Task: estimate the r2SCAN+rVV10 result for H2S adsorbed on GaAs(100)-(2×2), ending in As-S pairs (undissociated, 0.78 molecules/nm²).
Answer: net Bader charge on the adsorbate 0.00 e and vacuum level shift on adsorption -0.08 eV

Task: estimate the rev-vdW-DF2 result for CHC(O)CHCC(C)CC adsorbed on the Ru(10-11) surface.
Answer: net Bader charge on the adsorbate -2.17 e, work function change on adsorption (one adsorbate per 0.93 nm²) -0.35 eV and highest harmonic wavenumber of the adsorbate 3045 cm-1

Task: estimate the r2SCAN+rVV10 result for GaEt3 adsorbed on fluorinated monoclinic HfO2(001), with 7.6 bridging F per nm² (undissociated, 0.95 molecules/nm²) (remark: one of several forms of this termination; the surface is metastable, as it has a lower form).
Answer: net Bader charge on the adsorbate 0.08 e and vacuum level shift on adsorption -0.23 eV

Q: What does rev-vdW-DF2 give for CH adspecies on the Al termination of Al3Ti(110)?
A: The net Bader charge on the adsorbate is -1.93 e, the work function change on adsorption (one adsorbate per 1.4 nm²) is -0.10 eV and the highest harmonic wavenumber of the adsorbate is 2986 cm-1.

Q: What does r2SCAN+rVV10 give for VOCl3 on an otherwise clean Cu(111) surface (undissociated, 1.14 molecules/nm²)?
A: The net Bader charge on the adsorbate is -0.86 e, the work function change on adsorption is 0.86 eV and the magnitude of the adsorbate's Hirshfeld spin moment is 1.06 μB.

Q: What does rev-vdW-DF2 give for RhO(MeCp) adsorbed on Rh(111)?
A: The net Bader charge on the adsorbate is -0.26 e, the work function change on adsorption (one adsorbate per 1.01 nm²) is -1.24 eV and the highest harmonic wavenumber of the adsorbate is 3151 cm-1.

Task: estimate the rev-vdW-DF2 result for SiH2OC(CH3)(CHC(CH3)(O)) adsorbed on Pt(111) (remark: some starts fell apart, so it may be short-lived).
Answer: net Bader charge on the adsorbate 0.55 e, work function change on adsorption (one adsorbate per 1.29 nm²) -0.99 eV and highest harmonic wavenumber of the adsorbate 3057 cm-1

Task: estimate the r2SCAN+rVV10 result for vinyltrimethylsilane adsorbed on hydroxylated α-Al2O3(0001), with 15.3 bridging OH per nm² (undissociated, 0.73 molecules/nm²).
Answer: net Bader charge on the adsorbate 0.01 e and vacuum level shift on adsorption -0.01 eV

Task: estimate the rev-vdW-DF2 result for CH2NC_ads on cobalt (0001).
Answer: net Bader charge on the adsorbate -0.52 e, work function change on adsorption (one adsorbate per 0.85 nm²) -0.88 eV and highest harmonic wavenumber of the adsorbate 3137 cm-1

Q: What does rev-vdW-DF2 give for Mo((CH3)3CN)(N(CH3)2)2 adsorbed on Mo(321)?
A: The net Bader charge on the adsorbate is -1.18 e, the work function change on adsorption (one adsorbate per 1.67 nm²) is -0.90 eV and the highest harmonic wavenumber of the adsorbate is 3006 cm-1.

Task: estimate the r2SCAN+rVV10 result for SiMe3(NHSiMe3) adsorbed on bare RuAl(110) (coverage 1.00 per nm², intact) (remark: at best metastable, as a reacted form is lower in r2SCAN+rVV10).
Answer: net Bader charge on the adsorbate -0.01 e and work function change on adsorption -0.92 eV

Q: What does r2SCAN+rVV10 give for Zn(acac)2 adsorbed on α-cristobalite SiO2(101) with 4.9 single silanols per nm² (coverage 0.61 per nm², intact)?
A: The net Bader charge on the adsorbate is 0.08 e and the vacuum level shift on adsorption is -0.66 eV.

Q: What does rev-vdW-DF2 give for SiOCH(CH2N(CH3)2)(CH3) adsorbed on Ni/Si-terminated NiSi(010) (axes b < a < c)?
A: The net Bader charge on the adsorbate is 0.18 e, the work function change on adsorption (one adsorbate per 1.16 nm²) is -1.36 eV and the highest harmonic wavenumber of the adsorbate is 3058 cm-1.

Task: estimate the rev-vdW-DF2 result for CH3CH2CH2CH adsorbed on the (010) surface of ScSi with mixed Sc/Si termination (lattice parameters c < a < b) (remark: the program warned about an electronic state).
Answer: net Bader charge on the adsorbate -1.36 e, work function change on adsorption (one adsorbate per 1.16 nm²) -0.11 eV and highest harmonic wavenumber of the adsorbate 2997 cm-1

Task: estimate the rev-vdW-DF2 result for adsorbed Hf(HBr)(NH)Br3 on Hf/N-terminated HfN(100) (remark: the program warned about an electronic state).
Answer: net Bader charge on the adsorbate -1.13 e, work function change on adsorption (one adsorbate per 1.03 nm²) 0.29 eV and highest harmonic wavenumber of the adsorbate 3423 cm-1

Q: What does r2SCAN+rVV10 give for AlEt3 adsorbed on Si0.5Ge0.5(100), with OH on each dimer's Si and H on its Ge, on alternate sides of the row (undissociated, 0.82 molecules/nm²) (remark: one random arrangement of the alloy; at best metastable, as a reacted form is lower in r2SCAN+rVV10)?
A: The net Bader charge on the adsorbate is 0.04 e and the vacuum level shift on adsorption is 0.51 eV.

Task: estimate the r2SCAN+rVV10 result for Mo(CO)6/wz-ZnO(10-10), hydroxylated (terminal OH: 3.0 nm⁻², bridging OH: 3.0 nm⁻², H2O: 3.0 nm⁻²) (undissociated, 0.75 molecules/nm²).
Answer: net Bader charge on the adsorbate -0.02 e and vacuum level shift on adsorption 0.05 eV

Q: What does r2SCAN+rVV10 give for the NbCl5/Si(100) adsorption system, bare p(2×2) substrate with buckled dimers (undissociated, 0.85 molecules/nm²) (remark: the gap nearly closes, so it's sensitive to the cell and method; at best metastable, as a reacted form is lower in r2SCAN+rVV10)?
A: The net Bader charge on the adsorbate is -2.16 e, the vacuum level shift on adsorption is 0.62 eV and the magnitude of the adsorbate's Hirshfeld spin moment is 2.57 μB.

Q: What does rev-vdW-DF2 give for Cl adatom on Ir(111) precovered with 7.8 CO per nm² (1.03 nm² surface supercell) (remark: the layer rearranges into a higher form than its reference, and a lower one may exist)?
A: The net Bader charge on the adsorbate is -0.34 e, the work function change on adsorption is -0.02 eV and the highest harmonic wavenumber of the adsorbate is 232 cm-1.

Task: estimate the r2SCAN+rVV10 result for adsorbed SiH2 on a bare monoclinic ZrO2 (-111) surface (undissociated, 0.75 molecules/nm²) (remark: a bond of the surface opens).
Answer: net Bader charge on the adsorbate 1.64 e and vacuum level shift on adsorption -0.18 eV

Task: estimate the r2SCAN+rVV10 result for In(NMe2)3 adsorbed on hydroxylated β-Ga2O3(010), with 5.8 terminal OH and 5.8 bridging OH per nm² (coverage 0.73 per nm², intact) (remark: at best metastable, as a reacted form is lower in r2SCAN+rVV10; a bond of the surface opens).
Answer: net Bader charge on the adsorbate 0.24 e and vacuum level shift on adsorption -0.35 eV

Task: estimate the rev-vdW-DF2 result for SiN(CH3)2_ads on tungsten (110).
Answer: net Bader charge on the adsorbate -0.15 e, work function change on adsorption (one adsorbate per 1.14 nm²) -0.61 eV and highest harmonic wavenumber of the adsorbate 3007 cm-1

Task: estimate the rev-vdW-DF2 result for adsorbed CH3CH(C)CH3 on Al/Co-terminated CoAl(110).
Answer: net Bader charge on the adsorbate -0.74 e, work function change on adsorption (one adsorbate per 0.91 nm²) -0.50 eV and highest harmonic wavenumber of the adsorbate 3019 cm-1

Task: estimate the rev-vdW-DF2 result for Ni(CH2CHCH) adspecies on the Si termination of NiSi2(111).
Answer: net Bader charge on the adsorbate -1.52 e, work function change on adsorption (one adsorbate per 1.15 nm²) -0.34 eV and highest harmonic wavenumber of the adsorbate 3014 cm-1